First-principles data

r2SCAN ΔSCF on r2SCAN+rVV10 geometries predicts that an N atom (in C3H8N; bonded to 2 C, and to Si of the surface) of reacted Hf(NEtMe)4 (split into C6H16HfN2 (on O and Si) and 2 × C3H8N (on Si)) on dried amorphous SiO2 surface with strained, exposed Si and a free OH density of 1.4 nm⁻² (adsorbate coverage of 0.69 per nm²) (remark: not checked against measurements; one small patch, and a learned potential made the glass; the surface is metastable, as it has a lower form; other products may be lower) has a nitrogen 1s core-level shift (CLS) from the N site with 2 C and one Hf as nearest neighbours in an isolated Hf(NEtMe)4 molecule of 1.06 eV, an initial-state component of the N 1s XPS chemical shift relative to nitrogen bonded to 2 C and Hf in gaseous tetrakis(ethylmethylamido)hafnium of 1.22 eV and a contribution of final-state effects to the N 1s XPS shift relative to nitrogen bonded to 2 C and Hf in gaseous tetrakis(ethylmethylamido)hafnium of -0.16 eV. r2SCAN ΔSCF predicts that the V_Si–V_N complex in β-silicon nitride (P6_3/m) (charge -3, on the N site with 3 Si at 1.73 Å, atom: N with 2 Si at 1.61 to 1.62 Å, 1.9 Å from the defect) (remark: such values missed their lab check) has a nitrogen 1s core-electron binding energy minus its value at the same site in the defect-free lattice of -4.07 eV, a N 1s XPS chemical shift vs. the mean of all nitrogen sites in the defect-free crystal of -3.97 eV, an initial-state component of the nitrogen 1s XPS chemical shift, referenced to the same crystallographic site in the defect-free host of -3.89 eV and a ΔEB(N 1s) due to final-state effects (vs. the same site in the pristine host) of -0.18 eV.